Compound & Space group & System & measured & Functional & Remark & Result \\
\hline
Ti$_2$Si$_3$C$_3$Sn$_2$ & #160 & - & - & SevenNet-0 (machine-learned potential) & without LO-TO splitting & maximum zone-center phonon frequency (no LO-TO splitting) 780 cm^-1 \\
Sn$_2$GeSiO$_8$ & #160 & - & - & PBEsol & - & average electron effective mass 0.37 mₑ \\
CdZnSSe & #156 & - & - & Stillinger-Weber (force field) & - & lowest optical phonon frequency at Γ (imaginary shown as negative) 93.66 cm^-1 \\
SnAl$_2$HfO$_6$ & #123 & under 6 GPa & - & GW (G0W0 from PBEsol) & - & theoretical bandgap energy 2.76 eV \\
Ag$_2$NiGeO$_4$ & #25 & ε$_{biax}$ = -1% in the (001) plane & - & PBEsol & - & total magnetic moment per atom 0.08 μB per atom \\
HfTa$_3$C$_2$O$_2$ & #156 & - & - & MACE-MPA-0 (machine-learned potential) & - & formation energy -1.03 eV atom⁻¹ \\
I2 P1 Pb1 Y1 & P6̄m2, #187 & - & - & rVV10 & - & formation energy -0.71 eV atom⁻¹ \\
InGa$_2$As$_3$ & #44 & - & - & r2SCAN & - & formation energy -0.42 eV atom⁻¹ \\
Cd5S2SeTe2 & R3m & -1% biaxial strain in the (0001) plane & - & MACE-MPA-0 (machine-learned potential) & - & elastic strain energy 1.382 meV/atom; mean biaxial stress (tension positive) -0.725 GPa \\
K2NiF4-type Sr$_2$SnO$_4$ & #139 & (100) biaxial strain, ε$_∥$ = +2.4%, ε$_⊥$ = 0 & - & PBE & - & average electron effective mass 0.33 mₑ \\
In$_2$MnFeO$_6$ & #14 & - & - & r2SCAN & - & total magnetic moment per atom 0.00 μB per atom \\
In2Al4N5Sb & P3m1 & at 1 GPa & - & rev-vdW-DF2 & - & theoretical bandgap energy 0.00 eV \\
L10 CuNi & P4/mmm & +1% uniaxial strain along [100] & - & PBEsol & - & V/N 10.8 A^3/atom \\
MnFe$_3$ & #12 & - & - & PBE & - & unit cell dimension a 4.379 Å; b 2.453 Å; cell length c 8.211 Å; ρ 8.457 g/cc; mean nearest-neighbour distance 2.431 Å; lattice parameter β (conventional cell) 97.79 deg \\
TiRu & Pm-3m & at 3 GPa & TiRu (B2, Pm-3m) at ambient pressure: band gap = 0 eV (a metal, no gap) & optB88-vdW & - & theoretical bandgap energy 0.00 eV \\
SnGeSb4Te8 & R-3m & -0.8% uniaxial strain along [11-20] & - & rVV10 & - & V/N 33.2 A^3/atom \\